Task: estimate the r²SCAN result for La2Ni3AlSn4 (space group P-4m2).
Answer: La 5d electron count per atom (filled states) 2.3, barycentre of the filled part of the La 5d band referenced to the Fermi energy -2.42 eV, La 4f electron count per atom (filled states) 0.2, barycentre of the filled part of the La 4f band referenced to the Fermi energy -1.58 eV, Ni 3d electron count per atom (filled states) 8.9 and barycentre of the filled part of the Ni 3d band referenced to the Fermi energy -1.74 eV

Q: What does r²SCAN give for ZrFeGe2 (space group Pbam)?
A: The Ge 4p electron count per atom (filled states) is 2.9 and the barycentre of the filled part of the Ge 4p band referenced to the Fermi energy is -3.61 eV.

Q: What does r²SCAN+rVV10 give for Np(HF2)F4 (space group C2/m)?
A: The F 2p electron count per atom (filled states) is 5.3 and the centre of gravity of the occupied F 2p states with respect to the top of the valence band is -3.96 eV.

Q: What does r²SCAN give for Pt2SbSe3 (space group P-3m1)?
A: The Pt 5d electron count per atom (filled states) is 8.7, the barycentre of the filled part of the Pt 5d band referenced to the Fermi energy is -4.04 eV, the Sb 5s electron count per atom (filled states) is 1.8, the barycentre of the filled part of the Sb 5s band referenced to the Fermi energy is -9.17 eV, the Sb 5p electron count per atom (filled states) is 3.1 and the barycentre of the filled part of the Sb 5p band referenced to the Fermi energy is -3.18 eV.

Task: estimate the r²SCAN result for Cs2TlIn3F12 (space group R-3m).
Answer: Cs 5p electron count per atom (filled states) 5.9, centre of gravity of the occupied Cs 5p states with respect to the top of the valence band -5.61 eV, Tl 6s electron count per atom (filled states) 1.9, centre of gravity of the occupied Tl 6s states with respect to the top of the valence band -1.51 eV, Tl 6p electron count per atom (filled states) 0.4 and centre of gravity of the occupied Tl 6p states with respect to the top of the valence band -2.53 eV

Q: What does r²SCAN give for Na2Hg2OsO6 (space group C2/m)?
A: The Hg 5d electron count per atom (filled states) is 9.6, the centre of gravity of the occupied Hg 5d states with respect to the top of the valence band is -7.33 eV, the Os 5d electron count per atom (filled states) is 5.1, the centre of gravity of the occupied Os 5d states with respect to the top of the valence band is -5.00 eV, the O 2p electron count per atom (filled states) is 4.9 and the centre of gravity of the occupied O 2p states with respect to the top of the valence band is -3.60 eV.

Q: What does r²SCAN+U give for K2WCl2F4 (space group C2/m)?
A: The K 3p electron count per atom (filled states) is 6.0, the centre of gravity of the occupied K 3p states with respect to the top of the valence band is -12.49 eV, the W 5d electron count per atom (filled states) is 3.4, the centre of gravity of the occupied W 5d states with respect to the top of the valence band is -3.72 eV, the Cl 3p electron count per atom (filled states) is 5.6 and the centre of gravity of the occupied Cl 3p states with respect to the top of the valence band is -2.67 eV.

Q: What does r²SCAN give for Sr2Rh3Sn5 (space group Ibam)?
A: The Rh 4d electron count per atom (filled states) is 8.6, the barycentre of the filled part of the Rh 4d band referenced to the Fermi energy is -2.37 eV, the Sn 5s electron count per atom (filled states) is 1.5, the barycentre of the filled part of the Sn 5s band referenced to the Fermi energy is -7.59 eV, the Sn 5p electron count per atom (filled states) is 2.8 and the barycentre of the filled part of the Sn 5p band referenced to the Fermi energy is -2.94 eV.